Computed values

With HSE06, we obtain for LuCuGa (space group P63/mmc) a lowest optical phonon at the zone centre (negative if imaginary) of 61.29 cm⁻¹. With r2SCAN+D3(BJ), we obtain for Bi4Se2S (space group R-3m) (at p = 1.5 GPa) a lowest optical phonon at the zone centre (negative if imaginary) of 27.08 cm⁻¹. With PET-OMat-S (machine-learned potential), we obtain for ordered Cd0.6Zn0.4Se0.4Te0.6 (space group R3m) a lowest optical phonon at the zone centre (negative if imaginary) of 23.33 cm⁻¹. With HSE06, we obtain for Ti6Mn3TlCd2 (space group Cmmm) a lowest optical phonon at the zone centre (negative if imaginary) of 83.18 cm⁻¹. Calculations on Ti2V3Cu (space group R-3m) with HSE06 yield a lowest optical phonon at the zone centre (negative if imaginary) of 115.2 cm⁻¹. With r2SCAN, we obtain for MnP-type VS (applied [001]–[100] shear of +2.25%) a lowest optical phonon at the zone centre (negative if imaginary) of 120.0 cm⁻¹. Calculations on ordered Cd0.6Hg0.4Se (space group R3m) (under biaxial strain of +1% in the (10-10) plane, other dimensions fixed) with Stillinger-Weber (force field) yield a lowest optical phonon at the zone centre (negative if imaginary) of 31.27 cm⁻¹. With PET-OMat-S (machine-learned potential), we obtain for CaRu2P2 (space group I4/mmm) a lowest optical phonon at the zone centre (negative if imaginary) of 154.0 cm⁻¹. Calculations on Ti4Al3 (space group P6/mmm) with EAM (force field) (remark: doubtful: it relaxed to a cell whose proportions differ from the given one's by over 8%) yield a lowest optical phonon at the zone centre (negative if imaginary) of 141.6 cm⁻¹. Calculations on Mn5Os (space group Cmmm) with PBEsol (remark: doubtful) yield a lowest optical phonon at the zone centre (negative if imaginary) of 139.0 cm⁻¹. Calculations on Sr2Ni2Ru2Si3Ge (space group C2) with PBEsol yield a lowest optical phonon at the zone centre (negative if imaginary) of 111.3 cm⁻¹. With r2SCAN+D3(BJ), we obtain for H (space group Pa-3) (at p = 2 GPa) (remark: doubtful: two programs disagree under rVV10) a lowest optical phonon at the zone centre (negative if imaginary) of 136.6 cm⁻¹.